## orthorhombic In3BP4 in Pmm2, orthorhombic
MGGAC results
remark: doubtful
me*: 0.32 m₀

## rhombohedral Al4NAsSb2 in R3m, rhombohedral
PET-OMAD-S (machine-learned potential) results
elastic stiffness coefficient c11: -552.9 GPa
elastic stiffness coefficient c12: 692.4 GPa
elastic stiffness coefficient c13: 42.63 GPa
elastic stiffness coefficient c33: 150.4 GPa
elastic stiffness coefficient c44: 1.57 GPa

## YZnNiGe2 in I-4m2
DFT-PBEsol results
heat of formation: -0.62 eV per atom

## K3RbAg2Bi2 in Pm
PET-OMat-S (machine-learned potential) results
heat of formation: -0.32 eV per atom

## trigonal Be3Zn5S5Se3 in P3m1, trigonal
DFT-PBEsol results
me*: 0.21 m₀

## cubic CrFe4Pd in F-43m, cubic
HSEsol results
near-Fermi-level density of states (DOS, window half-width ≈ 0.2 eV): 0.232 states/eV per atom
electron spin polarization in an energy window around EF: 11.87 %
max. atomic spin moment ms: 3.804 Bohr magnetons

## orthorhombic ordered InAs0.4Sb0.6 in Imm2, orthorhombic
r2SCAN+D4 results
atomic volume: 32.1 Å^3/atom

## cubic YGe3 in Pm-3m, cubic
DFT-HSE06 results
remark: without LO-TO splitting
maximum zone-center phonon frequency (no LO-TO splitting): 199 cm-1

## rhombohedral ordered GeS0.2Se0.4Te0.4 in R3m, rhombohedral
DFT-HSE06 results
atomic volume: 24.4 Å^3/atom

## cubic ZrFe5 in F-43m, cubic
PBEsol+DMFT results
calculated VBM–CBM gap: 0.00 eV

## W2IrCo in I4/mmm
DFT-HSE06 results
bulk modulus K: 341 GPa

## monoclinic ordered Cs0.2K0.8H in C2/m, monoclinic
DFT (LDA) results
directional harmonic mean hole mass ⟨1/mh*⟩⁻¹: 1.384 m₀

## trigonal RbHgInBr6 in P312, trigonal, at the lattice parameters of CsHgInBr6
DFT-PBEsol results
remark: without LO-TO splitting
maximum zone-center phonon frequency (no LO-TO splitting): 178 cm-1

## tetragonal LaIrAs in I41md, tetragonal, ε_biax = +1% in the (100) plane
PET-MAD-S 1.6 (machine-learned potential) results
lowest zone-center optical phonon frequency (negative if imaginary): 36.07 cm-1

## cubic TaZrMn4 in F-43m, cubic
AM05 results
atomic volume: 13.2 Å^3/atom

## tetragonal SrGa2Po4 in I422, tetragonal
DFT-r2SCAN results
atomic volume: 36.0 Å^3/atom